Simulation summary

α-cristobalite SiO$_2$(101) with 4.9 Q3 silanols (single Si-OH) per nm², reaction O-Hf(MeCp)2(OMe)* + H → O-Hf(MeCp)2* + MeOH (ligand's removal by a hydrogen atom; following O-H* + Hf(MeCp)2Me(OMe) → O-Hf(MeCp)2(OMe)* + CH4; the grafted Hf is bonded to one O of the surface), A = 1.63 nm² per surface cell; RPBE//r2SCAN+rVV10 (remark: not checked against measurements); reaction energy (from the separated reactants to the separated products) -0.63 eV
Al3Ti in I4/mmm, Ti vacancy, D022 structure; LAK + defect scattering theory (remark: not checked against measurements); residual resistivity in the dilute limit (averaged over directions) 38.6 μΩ cm per at.%
neutral K atom interacting with a neutral Mn atom in vacuum, zero of energy at infinitely separated atoms, lowest electronic state obtained; scalar-relativistic CCSD(T) (remark: not checked against measurements); interaction energy (0.5 Å apart) 929.2 eV; interaction energy (0.6 Å apart) 534.4 eV; interaction energy (0.7 Å apart) 296.3 eV; interaction energy (0.8 Å apart) 172.8 eV; interaction energy (0.9 Å apart) 110.1 eV; interaction energy (1 Å apart) 73.59 eV
a single Mo adatom on Ta(110) with Cu in a quarter of its top layer; transition-state theory on PBEsol with r2SCAN+rVV10's prefactor (remark: not checked against measurements; the added element's arrangement is assumed); rate per path of hopping in the easiest direction (25 °C) 3.5e-10 s⁻¹; rate per path of hopping in the easiest direction (100 °C) 1e-05 s⁻¹; rate per path of hopping in the easiest direction (250 °C) 1.2 s⁻¹; rate per path of hopping in the easiest direction (400 °C) 790 s⁻¹
Mo(110), with half a layer of O in threefold hollows (2×1), C atom (in CH3; bonded to 3 H, and to 3 Mo of the surface) of reacted AlMe2(OiPr) (split into C4H10AlO (on Mo and O) and CH3 (on Mo)), coverage 0.89 per nm²; PBEsol ΔSCF on r2SCAN+rVV10 geometries (remark: not checked against measurements; other products may be lower); core-level C 1s binding-energy shift (relative to C bonded to 3 H and Al in gaseous AlMe2(OiPr), after adding the adsorbate-free surface's work function) -0.60 eV
abstraction MoF$_5$(g) + H(g) → MoF$_4$(g) + HF(g); transition-state theory with Eckart tunneling on r2SCAN-D4//ωB97X-D3(BJ) (remark: not checked against measurements); log10 of the rate constant in cm³ molecule⁻¹ s⁻¹ (100 °C, high-pressure limit) -13.7; log10 of the rate constant in cm³ molecule⁻¹ s⁻¹ (200 °C, high-pressure limit) -13.1; log10 of the rate constant in cm³ molecule⁻¹ s⁻¹ (300 °C, high-pressure limit) -12.7; log10 of the rate constant in cm³ molecule⁻¹ s⁻¹ (400 °C, high-pressure limit) -12.5
pristine W(110), reaction Hf(MeCp)2Me(OMe) → C14H19HfO* + H* (by C-H scission; Hf(MeCp)2Me(OMe) = methoxo(methyl)bis(methylcyclopentadienyl)hafnium) at a full inhibitor layer of pyridine (bound by pyridine → C5H4N* + ½ H2; 4.7 per nm²), less one molecule per cell,, A = 1.48 nm² per cell; r2SCAN+rVV10 (remark: the reference layer relaxed to a lower form); Bader charge of the reacting C atom at the transition state 0.43 e; Bader charge of the reacting H atom at the transition state -0.28 e
hydroxylated m-ZrO$_2$(-111) surface (4.5 bridging OH/nm²), reaction O-H* + HfCl4 → O-HfCl3* + HCl at a full inhibitor layer of bis(dimethylamino)dimethylsilane (bound by SiMe2(NMe2)2 + H* → SiC4H12N* + C2H7N; 2.3 per nm²), less one molecule per cell,, surface cell area 1.33 nm², p = 10 Pa; transition-state theory on optB88-vdW//r2SCAN+rVV10 (remark: not checked against measurements; with estimated vibrations); Arrhenius activation energy of the reaction from the adsorbed state (250 °C) 1.03 eV; log10 of the rate constant of the reaction from the adsorbed state in s⁻¹ (250 °C) 3.2; log10 of the reverse rate constant in s⁻¹ (250 °C) 7.7; Arrhenius activation energy of desorption of the gaseous product (250 °C) 0.32 eV; log10 of the rate constant of desorption of the gaseous product in s⁻¹ (250 °C) 12.2; log10 of the reaction probability per collision (250 °C) 0.0
clean Si(001) 2×1, reaction Si3H8(g) → SiH(SiH3)2* + H* (dissociative adsorption) at the two atoms of one dimer (bare Si and bare Si), A = 2.36 nm² per surface cell; r2SCAN+rVV10; Si-Si distance at the transition state (a bond that the reaction forms) 2.87 Å; H-Si distance at the transition state (a bond that the reaction forms) 1.60 Å; Si-H distance at the transition state (a bond that the reaction breaks) 1.74 Å; lower bound on the transition state's imaginary frequency 105 cm-1
(1 1 10) symmetric tilt boundary with tilt axis [1-10] in C11b MoSi$_2$; LAK + Landauer transport (remark: the same calculation in r2SCAN missed its lab check on pure metals' clean boundaries; sensitive to the cell, as the crystal has few channels); specific resistance 14.9 fΩ m²; mean electron reflection probability 63.0 %; Landauer conductance per area 0.04224 ×10¹⁵ S/m²
InP in P63mc, extrinsic stacking fault on (0001); HSE06 on r2SCAN geometries (remark: not checked against measurements); fault energy -27.6 mJ/m²
tungsten carbide (WC) in #187, randomly distributed S_C substitutional defects, C-site fraction 24%, overall site fraction 11.8/100; DFT-PBEsol; shortest distance from S to the nearest S 2.78 Å; shortest distance from S to the nearest C 2.81 Å; shortest distance from S to the nearest W 2.25 Å; shortest distance from C to the nearest C 2.82 Å; shortest distance from C to the nearest W 2.10 Å; shortest distance from W to the nearest W 2.70 Å
a 5-layer stack of WSe2 in AbA BaB AbA BaB AbA stacking, sites lettered from the bottom, anions in capitals; optB86b-vdW (remark: not checked against measurements); valence band maximum relative to the vacuum above -5.057 eV; conduction band minimum relative to the vacuum above -4.004 eV
a-Ga-Zn-O (Ga:Zn = 1:5) containing an Cl_i defect, site optimized at q = -1 to chloride, Cl bound to Zn neighbors at 2.36 Å, 2.60 Å and 2.82 Å, ε$_F$ at the CBM, Cl chemical potential from ½Cl$_2$; HISS (remark: a learned potential made the glass; not checked against measurements; one site in one model); formation energy (charge -1) -1.34 eV
a-Ga-Zn-O (Ga:Zn = 1:1) containing an O_i defect, at a site where it rests at charge 0 as a peroxide ion, with O bonded to Ga at 1.98 Å, Zn at 2.15 Å, and O bonded to Ga at 1.92 Å, Zn at 1.98 Å, Zn at 2.15 Å, Fermi level at the conduction band minimum, against ½O2; hybrid DFT (HSE06) (remark: a learned potential made the glass; not checked against measurements, and a related check on crystals missed; a single hole may be bound too weakly; one site in one model); formation energy (charge -1) 0.30 eV
SiH$_3$SiHSiH$_3$ on Si-terminated CoSi$_2$(111) with 16.1 preadsorbed Si atoms per nm², in-plane cell area 1.12 nm²; rev-vdW-DF2; shortest bond from adsorbate Si to surface Si 2.36 Å; longest Si-H bond length within the adsorbate 1.50 Å; Si-Si bond length within the adsorbate 2.35 Å
one additional Ru atom in an amorphous SiO$_2$ network carrying one OH group per six Si atoms, ground-state site in each structural model, averaged over models; PBEsol on r2SCAN geometries (remark: not checked against measurements; the glass is a bond-switching model; inside a band); transition level above valence band (+3/+2) -0.12 eV
amorphous In-Ga-Zn oxide (In:Ga:Zn = 3:1:2), Ga atom (bonded to 4 O; 2.68 Å from the defect) at an O vacancy holding two H (charge +2; as one H on metal and a hydroxyl; the missing O was bonded to 4 In; nearest metals In at 2.0 Å, In at 2.2 Å, In at 2.3 Å, In at 2.5 Å and Ga at 3.5 Å); DFT (r2SCAN) (remark: such values missed their lab check; a learned potential made the glass; includes a lasting rearrangement of the glass); quadrupole coupling C_Q of ⁷¹Ga -14.6 MHz; field-gradient asymmetry η 0.50
free-standing (112) slab of tetragonal (P42/nmc) Hf$_{0.5}$Zr$_{0.5}$O$_2$ with 16 cation layers, 3.6 x 3.6 x 5.2 Å reference cell for hkl, interleaved Hf and Zr planes, uncovered surfaces; one-shot HSE06 on r2SCAN+rVV10 orbitals and geometries (remark: not checked against measurements; it may have no barrier to the lower form; only metastable; the k-mesh can miss a band edge); ionisation energy (mean of both faces) 7.28 eV; electron affinity (mean of both faces) 1.96 eV; calculated band gap (counting any surface states) 5.32 eV
the gas-phase reaction Ni(CO)3(PF3) → Ni(CO)2(PF3) + CO; r2SCAN-D4//PBE0-D3(BJ) (remark: this method missed its lab check); bond dissociation enthalpy at 298 K 153.3 kJ/mol
cyclo[CCCH$_2$CHCHCHCH$_2$CH]_ads → cyclo[CCCH$_2$CHCHCCH$_2$CH]_ads + H_ads at the rhodium (111) surface; RPBE//rev-vdW-DF2 (remark: not checked against measurements); reaction energy (each species adsorbed separately) 0.13 eV
gas-phase dissociative electron attachment e⁻ + SnHMe2 → SnMe2 + H⁻; ωB97M-V//ωB97X-D3(BJ) (remark: not checked against measurements); thermochemical threshold energy at 0 K 1.19 eV
layered hexagonal ZnO doped with 16.7 cat% Mg, held flat, lattice-matched in plane to wurtzite (0001), biaxially strained by 0%, one SQS supercell (Zn$_{40}$Mg$_8$O$_{48}$); DFT-PBEsol (remark: not checked against measurements); lattice constant a 3.236 Å; lattice constant c 4.836 Å
a-Al$_2$O$_3$ slab with 7.2 surface OH per nm², reaction Mo(CO)6 → Mo(CO)5* + CO at a full inhibitor layer of butylamine (bound by BuNH2 + OH* → C4H10N* + H2O; 3.6 per nm²), less one molecule per cell,, surface cell area 1.11 nm², p = 10 Pa; transition-state theory on ωB97M-V//r2SCAN+rVV10 (remark: not checked against measurements; one patch of a glass that a learned potential made; the separated products may be too high; the slab has a lower form; with estimated vibrations); Arrhenius activation energy of desorption of the gaseous product (250 °C) 0.31 eV; log10 of the rate constant of desorption of the gaseous product in s⁻¹ (250 °C) 12.7
CH2CHOH adsorbed on Pt(111); rev-vdW-DF2 (remark: this method missed its lab check); adsorption energy (negative if bound) -1.51 eV; formation energy (against CH4(g), H2O(g) and H2(g)) 1.44 eV
reaction of Ni(acac)2* with O* to form Ni(CH$_3$C(O)CHC(CH$_2$)O)(acac)* and OH* on the Ni(111) surface, acac: acetylacetonate; harmonic transition-state theory on r2SCAN+rVV10//rev-vdW-DF2 (remark: the same calculation in rev-vdW-DF2 missed its lab check on barriers; its magnetic state may differ from rev-vdW-DF2's; the barrier may be too low, as DFT didn't follow the whole path); log10 of the forward rate constant in s⁻¹ (200 °C, per site at unit coverages) 10.0; log10 of the forward rate constant in s⁻¹ (300 °C, per site at unit coverages) 10.6; log10 of the forward rate constant in s⁻¹ (400 °C, per site at unit coverages) 11.0; log10 of the backward rate constant in s⁻¹ (300 °C, per site at unit coverages) 4.5
amorphous phase of In-Ga-Zn-O with 2:2:1 cation stoichiometry, Ga atom (bonded to 4 O at 1.82 to 1.87 Å) (the lower in coupling of 2 such), melt-quench model no. 8, without defects; DFT (r2SCAN) (remark: such values missed their lab check; a learned potential made the glass); quadrupole coupling C_Q of ⁷¹Ga 17.2 MHz; field-gradient asymmetry η 0.08
Hf$_{0.5}$Zr$_{0.5}$O$_2$ (polar orthorhombic Pca2₁) doped with Ca on 3.12% of the cation sublattice and charge-balanced by vacancies on 1.56% of O sites, -2% biaxially strained (111) film, disorder represented by a single Zr$_{16}$Hf$_{15}$CaO$_{63}$ SQS, concerted polarization flip via Pbcm as the oxygens pass between cations from one side of their plane to the other; DFT (r2SCAN) (remark: the same calculation in r2SCAN+rVV10 missed its lab check; real films switch at far lower fields); intrinsic coercive field from the path's steepest slope (forward) 16.8 MV/cm; intrinsic coercive field from the path's steepest slope (backward) 18.9 MV/cm
N_O in a-InGaZnO$_4$, at an O site originally bonded to Ga at 1.93 Å, Zn at 1.95 Å, Ga at 1.97 Å; HISS (remark: a learned potential made the glass; not checked against measurements, and a related check on crystals missed; one site in one model); reaction energy of filling the O vacancy (negative if favourable) (from ½N2, charge 0 when empty and -1 when filled, Fermi level at the conduction band minimum) 0.17 eV; reaction energy of filling the O vacancy (negative if favourable) (from ½N2, charge +2 when empty and -1 when filled, Fermi level at the conduction band minimum) 0.80 eV
a-Si$_3$N$_4$ with an areal density of 4.3 per nm² for NH$_2$ and 4.3 per nm² for NH, reaction N-H* + Ru(EtCp)2 → N-Ru(EtCp)* + EtCpH (Ru(EtCp)2 = bis(ethylcyclopentadienyl)ruthenium) at a full inhibitor layer of butylamine (bound by BuNH2 → C4H11N*; 1.7 per nm²), A = 1.16 nm² per cell; r2SCAN+rVV10 (remark: not checked against measurements; its edge-sharing tetrahedra may be unusually reactive; one patch of a glass that a learned potential made; the slab has a lower form); reaction energy (from the separated reactants to the adsorbed products) 0.98 eV; reaction energy (from the separated reactants to the separated products) 1.95 eV
[Sn(OH)(H$_2$O)$_5$]³⁺ complex in water, octahedral, spin multiplicity 1; ωB97M-V/SMD//B3LYP-D4 with 12 explicit outer waters; mean total intrinsic atomic orbital charge on the outer waters 1.08 e
SiO$_2$ on (001)-oriented Si (structure model 2), Si dangling bond (backed by three Si, a centre of the Pb family) near the interface, 1.2 Å into the Si from interface 2, total charge 0, reaction: Si-H + H2O → Si-OH + H2; HISS (remark: one path at one site in one model; not checked against measurements); reaction energy (final less initial state) -0.24 eV